With DD-PBE0 on HSE06 geometries, we obtain for a missing oxygen atom (V<sub>O</sub>) in monoclinic ZrO<sub>2</sub> (charge -1, spin 1/2, on the O site with 4 Zr at a mean 2.21 Å, about C1 symmetry, nucleus: Zr with 6 O at 2.07 to 2.26 Å, 3.43 Å from the atom with the most spin) (remark: hardly checked against measurements for such a metal; the orbital term is left out, and may be large; the isotropic part lacks core polarization) a b(⁹¹Zr) (axial hf coupling, A∥ = a + 2b) of -4.47 MHz.

With DD-PBE0 on HSE06 geometries, we obtain for an oxygen self-interstitial (O<sub>i</sub>) in HfZrO<sub>4</sub> in Pc (polar orthorhombic phase, Hf and Zr in alternate (001) planes, charge +1, spin 1/2, about C1 symmetry, nucleus: Zr with 7 O at 2.03 to 2.28 Å, 4.57 Å from the atom with the most spin) (remark: this charge is never the stable one; the isotropic part lacks core polarization) a b(⁹¹Zr) (axial hf coupling, A∥ = a + 2b) of -0.76 MHz.